First-principles data

formula; symmetry; theory; theoretical band gap E_g [eV]
CsAg2MnBr8; P-1, no. 2; DFT-HSE06; 0.0
LaSiF7; P21/m; DFT-HSE06; 9.6
La6CuGa5; Cmmm; DFT-r2SCAN; 0.0
C8H8O; P21/c, no. 14; r²SCAN+rVV10; 3.2
Tl3SeBr; C2/m; DFT-HSE06; 0.8
EuIr2GeSi; I4mm, no. 107; DFT-HSE06; 0.0
Zr2TaAg; Pmmm, no. 47; DFT-r2SCAN; 0.0
Li2Cu2ZrSe4; C2/m, no. 12; DFT-HSE06; 0.6
Cu2MnInS4; I-42m, no. 121; DFT-HSE06; 0.0
CuAsSe2; Pnma, no. 62; DFT-HSE06; 0.9
NaAu2O4; I41/a; DFT-HSE06; 0.0
Rb2KAlCl6; Fm-3m, no. 225; DFT-HSE06; 6.2